DFT results

Task: estimate the DFT-HSE06 result for SnAg₂RaS₄(010) (No. 23) (7.2 Å slab).
Answer: valence band maximum below the vacuum level 6.49 eV

Q: What does DFT-r2SCAN give for a neutral Ti vacancy defect (Vac_Ti) in a sheet of SnTi₂ZrSe₈ (24-site supercell)?
A: The valence band maximum below the vacuum level is 6.04 eV.

Task: estimate the optB88-vdW result for a (010) slab of Li₂O (lithia) (No. 62) (6.2 Å slab).
Answer: valence band maximum below the vacuum level 3.96 eV

Q: What does r2SCAN+D3(BJ) give for a 2D sheet of GaS₂ (No. 2) (2 monolayers)?
A: The valence band maximum below the vacuum level is 5.34 eV.

Q: What does HISS+SOC give for Zn₂Cd₂MgS₅(010) (No. 8) (7.9 Å slab)?
A: The valence band maximum below the vacuum level is 7.16 eV.

Task: estimate the DFT-r2SCAN result for a 2D sheet of Y₂GeCl₂ (No. 166) (2 monolayers).
Answer: valence band maximum below the vacuum level 4.39 eV

Q: What does HISS give for ZnMg₂S₂Se(100) (No. 36) (6.0 Å slab)?
A: The valence band maximum below the vacuum level is 6.70 eV.

Q: What does HSE06+D3 give for a sheet of YSI (Pmmn) (1 layer)?
A: The valence band maximum below the vacuum level is 7.30 eV.

Q: What does DFT-HSE06 give for a (111) surface slab of MoO₂ (molybdenum(IV) oxide) (≈8 Å thick, O → S substitution at the outermost O sites) (remark: doubtful: the run may have ended in a false, metastable or unconverged electronic or spin state)?
A: The valence band maximum below the vacuum level is 6.50 eV.

Task: estimate the HISS result for InSiO₃(11-20) (No. 162) (4.8 Å slab).
Answer: valence band maximum below the vacuum level 8.52 eV

Q: What does r2SCAN+rVV10 give for Na₂CsH₂F(010) (No. 71) (9.2 Å slab)?
A: The valence band maximum below the vacuum level is 4.17 eV.

Q: What does DFT (LDA) give for a 2D sheet of BiSc₂SbTe₆ (No. 8) (layer count 1) (remark: doubtful)?
A: The valence band maximum below the vacuum level is 5.48 eV.

Q: What does sX-LDA give for HfTeH₂(11-20) (No. 160) (10.6 Å slab)?
A: The valence band maximum below the vacuum level is 5.25 eV.

Task: estimate the DFT-r2SCAN result for Pb₅SSe₂Te₂(010) (No. 12) (6.6 Å slab).
Answer: valence band maximum below the vacuum level 4.38 eV

Q: What does r2SCAN+D3(BJ) give for Zn₂MgSe₃(100) (No. 119) (6.1 Å slab)?
A: The valence band maximum below the vacuum level is 5.94 eV.

Task: estimate the DFT-r2SCAN result for CrSbSe(001) (No. 198) (12.6 Å slab).
Answer: valence band maximum below the vacuum level 4.98 eV

Task: estimate the DFT-r2SCAN result for a neutral S vacancy defect (Vac_S) (site 1 of 2) in a sheet of SnTiHfS₆ (36-site supercell).
Answer: valence band maximum below the vacuum level 6.29 eV

Q: What does N12 give for Al₂InP₃(010) (No. 9) (11.9 Å slab)?
A: The valence band maximum below the vacuum level is 5.34 eV.

Task: estimate the DFT (LDA) result for a (100) film of CsBi2F7 (about 7 Å thick (on the ordered crystal's own axes)).
Answer: valence band maximum below the vacuum level 6.87 eV

Q: What does MS2 give for a 2D sheet of Ge₂SeTe (No. 26) (layer count 1)?
A: The valence band maximum below the vacuum level is 4.41 eV.

Q: What does DFT-PBEsol give for the (110) surface of half-Heusler VRuSb (F-43m) (12.7 Å film)?
A: The valence band maximum below the vacuum level is 4.17 eV.

Task: estimate the DFT-r2SCAN result for elemental silicon-III(110) (slab thickness 9.3 Å, H-passivated).
Answer: valence band maximum below the vacuum level 4.63 eV

Q: What does DFT (LDA) give for Sr₂CN₂F₂(10-11) (No. 164) (9.6 Å slab)?
A: The valence band maximum below the vacuum level is 4.99 eV.

Q: What does DFT-HSE06 give for double perovskite La₂LiSbO₆(010) (5.7 Å slab)?
A: The valence band maximum below the vacuum level is 6.26 eV.

Q: What does DFT-r2SCAN give for a 2D sheet of Sn₃TeSeS₄ (remark: doubtful)?
A: The valence band maximum below the vacuum level is 6.34 eV.

Task: estimate the DFT (LDA) result for Zn₂MgSSe₂(100) (No. 119) (4.0 Å slab).
Answer: valence band maximum below the vacuum level 6.25 eV

Task: estimate the DFT-PBEsol result for a (010) slab of PbZrO₃ (lead zirconium oxide) (No. 14) (11.1 Å slab).
Answer: valence band maximum below the vacuum level 5.03 eV

Task: estimate the N12-SX result for a (010) slab of AgInTe₂ (silver indium ditelluride) (No. 33) (13.6 Å slab).
Answer: valence band maximum below the vacuum level 5.33 eV

Q: What does DFT-PBEsol give for InAg₂ScO₄(10-10) (No. 164) (8.4 Å slab)?
A: The valence band maximum below the vacuum level is 5.41 eV.

Task: estimate the HSE06+D3 result for a 2D sheet of SrS₂O₆ (strontium dithionate) (No. 146) (3 monolayers).
Answer: valence band maximum below the vacuum level 9.05 eV

Q: What does DFT-r2SCAN give for Al₃LaO₆(001) (No. 15) (5.4 Å slab)?
A: The valence band maximum below the vacuum level is 5.73 eV.

Task: estimate the DFT-PBEsol result for the (001) surface of InSeO3F (P-1) (6.5 Å film).
Answer: valence band maximum below the vacuum level 6.97 eV